Formula, Space group, Theory, Result
KSb, P212121, r2SCAN+rVV10, nearest neighbours (Sb–Sb) 2.85 Å; nearest neighbours (K–Sb) 3.47 Å
tetragonal Ba₂BiCoO₆, I4/mmm, r2SCAN+U, mean Bader charge (Ba) 1.59 e; mean Bader charge (Bi) 2.52 e; mean Bader charge (Co) 1.75 e; mean Bader charge (O) -1.24 e